DFT results

Formula; Space group; Case; Method; Remark; Calculated Eg [eV]; experiment
MgIn5O8; F-43m, #216; -; N12; -; 0.00; -
hafnium(IV) chloride; P2/c, #13; +2% isotropic strain within the (001) plane; rev-vdW-DF2; -; 3.91; -
SnSi4CGe4; I-4m2; +6.75% shear strain between [110] and [001]; AM05; -; 0.00; -
LiAg3; Pm-3m, #221; -; DFT-r2SCAN; -; 0.00; -
Ga3Al2P4As; R3m, #160; -; PBE0; -; 2.61; -
ordered Ge1.5Si1.5C; Pm, #6; -; r2SCAN+rVV10; -; 0.00; -
tetragonal CHN; -; -; M05-2X; -; 11.46; -
H2Cd2O3; P-3m1, #164; -; HSE06+D3(BJ); -; 2.11; -
SrBi2SnO6; R3, #146; -2.4% isotropic strain within the (10-10) plane; DD-r2SCANH; doubtful: the cells may differ in a second way, such as a distortion that only some of them made, so their differences needn't come from the stated change; 5.14; -
Ag2CdZn3Ga2S8; P1, #1; +3% [010] uniaxial strain; HSEsol; -; 2.49; -
CaTi2O4; Cmcm; +1.5% shear strain between [100] and [001]; WC; -; 0.00; -
1T-palladium ditelluride; -; -3% isotropic strain within the (10-10) plane; DFT-HSE06; -; 0.00; unstrained PdTe2 (C6, P-3m1): band gap 0 eV (a metal, no gap)
Cs3RbOI2; Immm, #71; biaxially strained by +2% in the (001) plane, cell otherwise fixed; DFT-HSE06; -; 2.02; -
In5AlN3P3; P3m1, #156; -; DFT-HSE06; -; 0.00; -
Li5NBr2; Immm, #71; -1.5% isotropic strain within the (001) plane; DFT-PBEsol; -; 2.26; -
Ti2PdNiSi4; Pm, #6; -2.4% [010] uniaxial strain; DFT-HSE06; -; 0.00; -